PW91 run on BaK3 [No. 225] finished: lowest zone-centre optic mode frequency (negative when imaginary) = 55.62 cm⁻¹
PET-OMAD-S (machine-learned potential) run on Cd3S2Te [No. 156] finished: lowest zone-centre optic mode frequency (negative when imaginary) = 14.36 cm⁻¹
SevenNet-0 (machine-learned potential) run on IrO4Pt [No. 65] finished: lowest zone-centre optic mode frequency (negative when imaginary) = 108.3 cm⁻¹
PET-MAD-S 1.6 (machine-learned potential) run on Hf2CN [P4/mmm], -2.4% biaxial strain in the (001) plane finished: lowest zone-centre optic mode frequency (negative when imaginary) = 139.1 cm⁻¹
MACE-MPA-0 (machine-learned potential) run on Ga2GeO7Si [No. 8] finished: lowest zone-centre optic mode frequency (negative when imaginary) = -34.66 cm⁻¹
r2SCAN meta-GGA run on titanium monosilicide [No. 65], biaxial ε_∥ = +1.5%, (001) plane finished: lowest zone-centre optic mode frequency (negative when imaginary) = 141.6 cm⁻¹
DFT (PBEsol) run on AsBiNa6 [No. 187] finished: lowest zone-centre optic mode frequency (negative when imaginary) = 44.08 cm⁻¹
optB88-vdW run on RuSi2 [No. 225] finished: lowest zone-centre optic mode frequency (negative when imaginary) = 234.6 cm⁻¹
PBE+D3(BJ) run on InPb2 [No. 139] finished: lowest zone-centre optic mode frequency (negative when imaginary) = 65.16 cm⁻¹
SevenNet-l3i5 (machine-learned potential) run on Ag2Li [No. 10], +1.5% uniaxial deformation along [010], cell otherwise fixed finished: lowest zone-centre optic mode frequency (negative when imaginary) = 49.21 cm⁻¹
MACE-MPA-0+D3(BJ) (machine-learned potential) run on HfGeSi2O8 [P2/m] finished: lowest zone-centre optic mode frequency (negative when imaginary) = 134.7 cm⁻¹
SevenNet-0+D3(BJ) (machine-learned potential) run on hafnium(IV) selenide, sheet, biaxially strained in plane by +1.6% finished: lowest zone-centre optic mode frequency (negative when imaginary) = 99.49 cm⁻¹
MACE-MPA-0 (machine-learned potential) run on TaSi4CGe4 [Imm2] finished: lowest zone-centre optic mode frequency (negative when imaginary) = 30.66 cm⁻¹
MACE-MPA-0 (machine-learned potential) run on ordered In0.5Al1.5O3 [No. 146] finished: lowest zone-centre optic mode frequency (negative when imaginary) = 167.7 cm⁻¹
MACE-MPA-0 (machine-learned potential) run on O6Si2Ti [No. 21], P = 6 GPa finished: lowest zone-centre optic mode frequency (negative when imaginary) = -121.7 cm⁻¹
PBE+D3(BJ) run on diantimony tritelluride [No. 166] finished: lowest zone-centre optic mode frequency (negative when imaginary) = 51.98 cm⁻¹
MACE-MPA-0+D3(BJ) (machine-learned potential) run on LaLuAl2O6 [P4/mmm] finished: lowest zone-centre optic mode frequency (negative when imaginary) = -97.90 cm⁻¹
SevenNet-l3i5 (machine-learned potential) run on Ag2Al4CoNi [No. 107] finished: lowest zone-centre optic mode frequency (negative when imaginary) = 42.06 cm⁻¹
PET-OMAD-S (machine-learned potential) run on RhAuGe2 [Pmn21] finished: lowest zone-centre optic mode frequency (negative when imaginary) = 57.60 cm⁻¹
DFT (PBEsol) run on GaNbO4 [P-4m2] finished: lowest zone-centre optic mode frequency (negative when imaginary) = 91.84 cm⁻¹
MACE-MPA-0 (machine-learned potential) run on Al4Cu2NiPt [No. 123] finished: lowest zone-centre optic mode frequency (negative when imaginary) = 65.69 cm⁻¹
DFT (PBEsol) run on Al2Ir [No. 123], uniaxial [110] strain of +1.5% finished: lowest zone-centre optic mode frequency (negative when imaginary) = 183.9 cm⁻¹
SevenNet-0+D3(BJ) (machine-learned potential) run on ordered GaTe0.5Se0.5 [No. 160], (0001) in-plane biaxial strain of +2%, no out-of-plane cell relaxation finished: lowest zone-centre optic mode frequency (negative when imaginary) = 32.72 cm⁻¹
DFT (PBEsol) run on ordered InP0.5As0.5 [No. 115], biaxial ε_∥ = -1.2%, (001) plane finished: lowest zone-centre optic mode frequency (negative when imaginary) = 56.28 cm⁻¹
PET-OMAD-S (machine-learned potential) run on ordered Mg0.5Zn0.5O [No. 187], uniaxial [0001] strain of -0.8% finished: lowest zone-centre optic mode frequency (negative when imaginary) = 195.1 cm⁻¹
SevenNet-l3i5 (machine-learned potential) run on AlO6ScY2 [No. 146] finished: lowest zone-centre optic mode frequency (negative when imaginary) = 159.6 cm⁻¹
PBE+D3(BJ) run on rhombohedral Sb2Se3 [R-3m] finished: lowest zone-centre optic mode frequency (negative when imaginary) = 54.66 cm⁻¹
DFT (PBEsol) run on Li2MnO2 [No. 164], +1.5% uniaxial deformation along [0001], cell otherwise fixed finished: lowest zone-centre optic mode frequency (negative when imaginary) = 152.2 cm⁻¹
DFT-LDA run on In5AlBi6 [P-4m2] finished: lowest zone-centre optic mode frequency (negative when imaginary) = 20.13 cm⁻¹
r2SCAN meta-GGA run on AlN2Y [No. 141] finished: lowest zone-centre optic mode frequency (negative when imaginary) = -314.4 cm⁻¹
GFN1-xTB (tight binding) run on ordered W0.5Mo0.5SSe, sheet, biaxially strained in plane by +2.25% finished: lowest zone-centre optic mode frequency (negative when imaginary) = 93.96 cm⁻¹
MACE-MPA-0 (machine-learned potential) run on CrF6Li2 [No. 136] finished: lowest zone-centre optic mode frequency (negative when imaginary) = 84.44 cm⁻¹